Simulation summary

Calculations on cubic perovskite caesium cadmium bromide [Pm-3m] with LAK yield an electron effective mass of 0.21 m_e.
Calculations on Mn2CoAl(110) [P4mm] (slab thickness = 6.0 Å) with r2SCAN meta-GGA (remark: doubtful: a reported test of magnetic order or of stability may not show what is said of it) yield a magnetic moment of 2.2 μB/atom.
Calculations on Sr5CaO6(010) [C2/m] (slab thickness = 16.1 Å) with HSE06 hybrid DFT yield a calculated smallest direct gap of 2.846 eV.
With DD-r2SCANH, we obtain for a neutral missing scandium atom in Mg2ScTaO6 [R3] (simulation box of 40 atoms) a calculated gap between filled and empty levels of 3.796 eV, a net spin moment of the cell of 3 μB and a largest spin moment on one atom of 0.803 μB.
Calculations on silicon-site nickel (9-fold site) in Ta5Si3 (pentatantalum trisilicide) [Fmmm] (site fraction 1/12) with r2SCAN meta-GGA (remark: doubtful) yield a substitution energy of 0.6 eV.
With DFT (PBEsol), we obtain for RbMg4P2As [P4/mmm] a calculated widest gap near the Fermi level of 1.034 eV and a calculated gap between filled and empty levels of 1.034 eV.
Calculations on copper-site ruthenium in delafossite copper indium oxide (site fraction 1/7) with PBEsol+SOC yield a net spin moment of the cell of 3.038 μB, a largest spin moment on one atom of 2.179 μB and a largest orbital moment on one atom, in size of 0.417 μB.
Calculations on Y3RhPd2In2Sn(010) [Amm2] (slab thickness = 19.7 Å) with r2SCAN meta-GGA yield a mean distance to the nearest neighbour of 2.816 Å, a distance between the film's outermost nuclei of 18.08 Å and a shortest distance between two atoms of 2.687 Å.
With AM05, we obtain for CsKPdH4 [I-4m2] (remark: doubtful: it includes the strain energy of another functional's geometry) a formation energy of -0.4 eV/atom.
Calculations on Ca2La2AlGaS8 [Pm] with HSE06 hybrid DFT yield a density of 3.579 g/cm³, a mean distance to the nearest neighbour of 2.403 Å, a lattice constant a of 6.597 Å, a lattice constant b of 6.661 Å, a lattice constant c of 7.861 Å and a β of the conventional cell of 107.2 °.
Calculations on VSnS2Se2 [Pm] with BEEF-vdW (remark: doubtful: it includes the strain energy of another functional's geometry) yield a formation energy of -0.5 eV/atom.
Calculations on MgHgZn6S4Se4 [Fmm2] with DFT-LDA (remark: doubtful: it includes the strain energy of another functional's geometry) yield an energy of mixing from HgZn3S2Se2 and MgZn3S2Se2 in the Pmm2 structure of -0.866 meV/atom.